Computed values

Crystal & Space group & Case & Functional & Remark & Result \\
\hline
Mo1 N2 Zr1(110) surface & No. 62 & - & r²SCAN & - & work function 3.6 eV \\
InSnSb & P3m1 & - & RPBE & on (01−11) & double layer's capacitance in RPBE 16.0 μF/cm²; potential of zero charge in RPBE -0.87 V \\
Heusler Co2HfGa(111) surface & - & - & r²SCAN & - & surface energy 2.6 J/m2 \\
CaMgF4 & P21/c & - & DD-r2SCANH & - & excess of the least direct gap over the band gap by DD-r2SCANH 0.00 eV \\
Bi11 Cr1 F36 & No. 5 & - & r2SCAN0 & - & formation energy -2.6 eV/atom \\
In2 Y1 & No. 141 & - & r²SCAN & - & volume 25 Å³/atom \\
O6 Sc3 Ti1 & No. 206 & - & r2SCAN+rVV10 & - & formation energy -3.7 eV/atom \\
B1 Ge2 Ru2 Sr1 & No. 123 & - & r²SCAN & - & formation energy -0.5 eV/atom \\
C1 Hf2 N4 & No. 164 & - & r²SCAN & - & density 8.21 g/cm³; energy above competing phases -41 meV/atom; cohesive energy 6.94 eV/atom \\
Ni15ZnSi24 & P3m1 & (10-12) surface, no spin & r²SCAN & - & surface energy 1.7 J/m2 \\
MoP2 & Cmc21 & (010) surface & RPA, on RPBE's structures & - & adsorption energy of CO in the RPA -0.95 eV \\
Bi2 O6 S1 & No. 15 & Li interstitial defect & r2SCAN, against HSE06's band edges & - & defect's donor level, below the conduction-band bottom 0.58 eV; defect's acceptor level, above the valence-band top 3.46 eV; defect's deepest level, from the nearer band edge 0.58 eV \\
ThCu2 & P6/mmm & - & r²SCAN & - & spin polarisation of the current, negative for the minority spin 0.00 %; lowest plasma frequency of any direction 3.95 eV; highest plasma frequency of any direction 5.22 eV; resistivity times mean free path 12.5 10⁻¹⁶ Ω m²; resistivity times mean free path, along the best axis 10.8 10⁻¹⁶ Ω m²; resistivity times mean free path, along the worst axis 18.2 10⁻¹⁶ Ω m² \\
Ba3 O5 V1 & No. 140 & - & r2SCAN+U, from the elastic constants & - & longitudinal sound speed of a polycrystal 4.65 km/s; shear sound speed of a polycrystal 2.47 km/s; Debye temperature from the elastic constants 314 K \\
Ga3 N4 Sc1 & No. 8 & Cu interstitial defect & a hydrogen-like model (on r2SCAN's band mass) & a hydrogen-like estimate & defect's donor level by DD-RSH-CAM, below the conduction-band bottom 0.03 eV \\
Mg6 O8 Ti1 & No. 225 & - & HSE & - & calculated least direct gap 5.51 eV \\
Bi3 La1 O12 Ti3 & No. 7 & - & r2SCAN+rVV10 & - & formation energy -2.7 eV/atom \\
Bi3 O7 Sb1 & No. 2 & - & an optimally tuned hybrid (PBE-based, with a spin-orbit correction) & - & calculated excess of the least direct gap over the band gap, by the optimally tuned hybrid 0.09 eV \\
Ti2RuAl & P4/mmm & - & r²SCAN & - & formation energy -0.6 eV/atom \\
Ba1 Fe2 O4 & No. 36 & - & HSE & - & net magnetic moment 0.0 μB/atom \\
Ni7 Si3(11-2) surface & No. 12 & non-spin-polarized & r²SCAN & - & work function 5.0 eV \\
Mo7 Nb3(100) surface & No. 12 & - & r2SCAN+rVV10 & - & surface energy 3.4 J/m2 \\
Au5 Sn2 & No. 15 & - & r²SCAN & - & formation energy 0.0 eV/atom \\
Hf2 N2 Zr1 & No. 165 & - & r²SCAN & - & net magnetic moment 0.0 μB/atom \\